Formula, Space group, Method, Remark, Energy relative to the composition-weighted average of HfZr3O8 and HfTi3O8 in their I-42m forms [meV/atom]
Ti2ZrHfO8, "I-4, no. 82", DFT-PBEsol, doubtful: the cell and its end members may not have kept one structure, -49.27
HfZr2TiO8, I-4, PET-OMAD-S (machine-learned potential), doubtful: the cell and its end members may not have kept one structure, -22.85